Calculated properties

Task: estimate the r2SCAN result for CuSeS (space group Pmn21).
Answer: bandwidth of hyperbolic dispersion 0.00 eV, chroma 15, CIELAB L* 53, redness (a*) 3, CIELAB b* -15 and lowest of the three principal plasma energies 4.18 eV

Q: What does r2SCAN give for LuAu2In (space group Fm-3m)?
A: The bandwidth of hyperbolic dispersion is 0.00 eV, the chroma is 15, the CIELAB L* is 91, the redness (a*) is -3, the CIELAB b* is 15 and the lowest of the three principal plasma energies is 6.81 eV.

Q: What does r2SCAN give for AuO2 (space group P42/mnm)?
A: The bandwidth of hyperbolic dispersion is 0.00 eV, the chroma is 25, the CIELAB L* is 61, the redness (a*) is 25, the CIELAB b* is 4 and the lowest of the three principal plasma energies is 3.99 eV.

Q: What does r2SCAN give for InMo6S8 (space group R-3)?
A: The bandwidth of hyperbolic dispersion is 0.00 eV, the chroma is 1, the CIELAB L* is 70, the redness (a*) is 1, the CIELAB b* is 0.00 and the lowest of the three principal plasma energies is 1.46 eV.

Task: estimate the r2SCAN result for HfZrSe3 (space group C2/m).
Answer: bandwidth of hyperbolic dispersion 0.00 eV, chroma 11, CIELAB L* 55, redness (a*) 11, CIELAB b* -3 and lowest of the three principal plasma energies 3.24 eV

Task: estimate the r2SCAN result for YZrSb (space group I4/mmm).
Answer: bandwidth of hyperbolic dispersion 0.00 eV, lowest of the three principal plasma energies 2.50 eV and localized surface plasmon resonance quality factor −ε1/ε2 at 532 nm 0.00

Q: What does r2SCAN give for PtInAl (space group Cmce)?
A: The bandwidth of hyperbolic dispersion is 0.00 eV, the chroma is 5, the CIELAB L* is 83, the redness (a*) is 4, the CIELAB b* is 3 and the lowest of the three principal plasma energies is 5.54 eV.

Q: What does r2SCAN give for BaGa4 (space group I4/mmm)?
A: The bandwidth of hyperbolic dispersion is 0.00 eV, the chroma is 4, the CIELAB L* is 81, the redness (a*) is 1, the CIELAB b* is -3 and the lowest of the three principal plasma energies is 3.56 eV.

Task: estimate the r2SCAN result for SrPtHg8 (space group P4/mmm).
Answer: bandwidth of hyperbolic dispersion 0.00 eV, chroma 7, CIELAB L* 80, redness (a*) 7, CIELAB b* 1 and lowest of the three principal plasma energies 5.14 eV

Task: estimate the r2SCAN result for ThTe (space group Fm-3m).
Answer: bandwidth of hyperbolic dispersion 0.00 eV, chroma 13, CIELAB L* 69, redness (a*) 12, CIELAB b* 3 and lowest of the three principal plasma energies 5.26 eV

Task: estimate the r2SCAN result for Nb3GeC (space group Cmcm).
Answer: bandwidth of hyperbolic dispersion 0.00 eV, chroma 4, CIELAB L* 78, redness (a*) 1, CIELAB b* 4 and lowest of the three principal plasma energies 2.79 eV

Task: estimate the r2SCAN result for TiNb8C8 (space group P-31m).
Answer: bandwidth of hyperbolic dispersion 0.00 eV, chroma 13, CIELAB L* 79, redness (a*) 1, CIELAB b* 13 and lowest of the three principal plasma energies 2.73 eV

Task: estimate the r²SCAN+rVV10 result for Pd5CdAs (space group P4/mmm).
Answer: bandwidth of hyperbolic dispersion 0.00 eV, chroma 6, CIELAB L* 81, redness (a*) 0.00, CIELAB b* 6 and lowest of the three principal plasma energies 3.91 eV

Task: estimate the r2SCAN result for MoReB (space group Fmmm).
Answer: bandwidth of hyperbolic dispersion 0.00 eV, chroma 2, CIELAB L* 80, redness (a*) -2, CIELAB b* -1 and lowest of the three principal plasma energies 5.25 eV

Q: What does r2SCAN give for Lu7Pd2Te2 (space group Imm2)?
A: The bandwidth of hyperbolic dispersion is 0.00 eV, the chroma is 12, the CIELAB L* is 73, the redness (a*) is 2, the CIELAB b* is 12 and the lowest of the three principal plasma energies is 0.89 eV.

Q: What does r2SCAN give for Mo5SiB2 (space group I4/mcm)?
A: The bandwidth of hyperbolic dispersion is 0.00 eV, the chroma is 8, the CIELAB L* is 79, the redness (a*) is 4, the CIELAB b* is 7 and the lowest of the three principal plasma energies is 4.63 eV.

Q: What does r2SCAN give for FeB-type YNi (space group Pnma)?
A: The bandwidth of hyperbolic dispersion is 0.00 eV, the chroma is 1, the CIELAB L* is 81, the redness (a*) is 0.00, the CIELAB b* is 1 and the lowest of the three principal plasma energies is 2.72 eV.